Calculated properties

With binary-encounter-Bethe (BEB) theory on G0W0 levels//ωB97X-D3(BJ), we obtain for gaseous PMe2(NiPr2) (name: (diisopropylamino)dimethylphosphine) (remark: not checked against measurements) an incident electron energy at maximum ionization cross section of 70 eV.

With binary-encounter-Bethe (BEB) theory on G0W0 levels//ωB97X-D3(BJ), we obtain for gaseous SiMe2(iBu) (name: isobutyldimethylsilicon) (remark: not checked against measurements) an incident electron energy at maximum ionization cross section of 68 eV.

With binary-encounter-Bethe (BEB) theory on G0W0 levels//ωB97X-D3(BJ), we obtain for gaseous AlH2(nPr) (name: dihydrido(propyl)aluminium) (remark: not checked against measurements) an incident electron energy at maximum ionization cross section of 66 eV.

Calculations on gaseous CF3O (name: trifluoromethoxy radical) with binary-encounter-Bethe (BEB) theory on G0W0 levels//ωB97X-D3(BJ) (remark: not checked against measurements) yield an incident electron energy at maximum ionization cross section of 119 eV.

Calculations on gaseous In(C5Me5)Me2 (name: dimethyl(pentamethylcyclopentadienyl)indium) with binary-encounter-Bethe (BEB) theory on G0W0 levels//ωB97X-D3(BJ) (remark: not checked against measurements) yield an incident electron energy at maximum ionization cross section of 70 eV.

Calculations on gaseous Sn(CH2SiMe3)Cl3 (name: trichloro(trimethylsilylmethyl)tin) with binary-encounter-Bethe (BEB) theory on G0W0 levels//ωB97X-D3(BJ) (remark: not checked against measurements) yield an incident electron energy at maximum ionization cross section of 68 eV.

With binary-encounter-Bethe (BEB) theory on G0W0 levels//ωB97X-D3(BJ), we obtain for gaseous AlCl3(NCMe) (name: (acetonitrile)trichloroaluminium) (remark: not checked against measurements) an incident electron energy at maximum ionization cross section of 69 eV.

With binary-encounter-Bethe (BEB) theory on G0W0 levels//ωB97X-D3(BJ), we obtain for gaseous Sn(OtBu)3 (name: tris(tert-butoxo)tin) (remark: not checked against measurements) an incident electron energy at maximum ionization cross section of 74 eV.

Calculations on gaseous NClBr2 (name: dibromochloroamine) with binary-encounter-Bethe (BEB) theory on G0W0 levels//ωB97X-D3(BJ) (remark: not checked against measurements) yield an incident electron energy at maximum ionization cross section of 66 eV.

With binary-encounter-Bethe (BEB) theory on G0W0 levels//ωB97X-D3(BJ), we obtain for gaseous Sn(OtBu) (name: (tert-butoxo)tin) (remark: not checked against measurements) an incident electron energy at maximum ionization cross section of 68 eV.